Simulation summary

* fluorinated m-ZrO2(-111), F areal density 18.0 × 10¹⁴ cm⁻², reaction ZrI4* → Zr vacancy + ZrI4(g) at a top Zr atom (originally bonded to 6 F; already out on the surface, 6.4 Å from its lattice site), with surface reconstruction, 1.33 nm² surface cell: rev-vdW-DF2//r2SCAN+rVV10 (remark: not checked against measurements; a state may be metastable; includes a rearrangement of the surface; the surface has many rebuilt forms, and lower ones may exist; the surface is metastable, as it has a lower form) desorption energy of the etching product 1.66 eV
* fluorinated rutile SnO2(110) (9.3 F/nm²), reaction Sn(acnac)2* + 2 F* → Sn vacancy + SnF2(acnac)2(g) (acnac = 4-iminopent-2-en-2-olate) at a top Sn atom (originally bonded to 5 O and 1 F), in-plane supercell area: 1.29 nm2: RPBE//r2SCAN+rVV10 (remark: not checked against measurements; a state may be metastable; crowded by its periodic images; sensitive to the slab's thickness) desorption energy of the etching product 0.19 eV
* ScF3(100) at its sixfold site, reaction Sc(Me2amd)* + 2 F* → Sc vacancy + ScF2(Me2amd)(g) (Me2amd = N,N'-dimethylacetamidinate) at a top Sc atom (originally bonded to 6 F), 1.62 nm² cell: rev-vdW-DF2//r2SCAN+rVV10 (remark: not checked against measurements; includes a rearrangement of the surface; the vacancy's form may be peculiar to r2SCAN+rVV10) desorption energy of the etching product 4.36 eV
* bare Cr2O3(01-12), reaction Cr(CH3COO)3* + 3 H* (on O) → Cr vacancy holding 3 H + Cr(CH3COO)3(g) at a top Cr atom (originally bonded to 5 O), 1.32 nm² cell: HSE06-D3(BJ)//r2SCAN+rVV10 (remark: not checked against measurements; a state may be metastable; the last uptake includes an O atom's return to its site) desorption energy of the etching product 5.99 eV
* SnF4 surface with (001) orientation, reaction Sn(Me2amd)3* + F* → Sn vacancy + SnF(Me2amd)3(g) (Me2amd = N,N'-dimethylacetamidinate) at a top Sn atom (originally bonded to 6 F), in-plane supercell area: 1.65 nm2: r2SCAN+rVV10 (remark: not checked against measurements; a state may be metastable) desorption energy of the etching product 5.08 eV
* LaCl3 surface with (10-10) orientation, reaction La(OH)3* → La vacancy + La(OH)3(g) at a top La atom (originally bonded to 8 Cl), in-plane supercell area: 1.96 nm2: rev-vdW-DF2//r2SCAN+rVV10 (remark: not checked against measurements) desorption energy of the etching product 5.14 eV
* fluorinated (111) facet of bixbyite Y2O3 carrying 3.1 F per square nanometre, reaction Y(py)* + 3 F* → Y vacancy + YF3(py)(g) (py = pyridine) at a top Y atom (originally bonded to 3 O and 3 F), in-plane supercell area: 1.94 nm2: rev-vdW-DF2//r2SCAN+rVV10 (remark: not checked against measurements; a state may be metastable) desorption energy of the etching product 7.04 eV
* δ-ZnCl2 (100) slab, reaction ZnI* + Cl* → Zn vacancy + ZnClI(g) at a top Zn atom (originally bonded to 4 Cl), in-plane supercell area: 1.82 nm2: RPBE//r2SCAN+rVV10 (remark: not checked against measurements) desorption energy of the etching product 1.08 eV
* AlF3/α-AlF3(01-12) with one AlF3 unit added, reaction Al(PEt3)2* + 3 F* → AlF3(PEt3)2(g) at the added Al atom (originally bonded to 5 F), in-plane supercell area: 1.92 nm2: RPBE//r2SCAN+rVV10 (remark: not checked against measurements; a state may be metastable) desorption energy of the etching product 1.11 eV
* LiF surface with (100) orientation, reaction Li(SCH3)* → Li vacancy + Li(SCH3)(g) at a top Li atom (originally bonded to 5 F), in-plane supercell area: 1.18 nm2: HSE06-D3(BJ)//r2SCAN+rVV10 (remark: not checked against measurements) desorption energy of the etching product 3.73 eV
* HfF4 surface with (100) orientation, reaction Hf(DME)* + 4 F* → Hf vacancy + HfF4(DME)(g) (DME = 1,2-dimethoxyethane) at a top Hf atom (originally bonded to 6 F), in-plane supercell area: 1.52 nm2: rev-vdW-DF2//r2SCAN+rVV10 (remark: not checked against measurements) desorption energy of the etching product 3.02 eV
* a-SiO2 with 1.4 free OH/nm², reaction Si(acac)4* + 4 H* (on O) → Si vacancy holding 4 H + Si(acac)4(g) at a top Si atom (originally bonded to 4 O), in-plane supercell area: 1.45 nm2: RPBE//r2SCAN+rVV10 (remark: not checked against measurements; a state may be metastable; another Si also takes a fifth neighbour, which the equation doesn't show; one patch of a glass that a learned potential made; the site is in a strained three-membered ring; the surface is metastable, as it has a lower form) desorption energy of the etching product 0.23 eV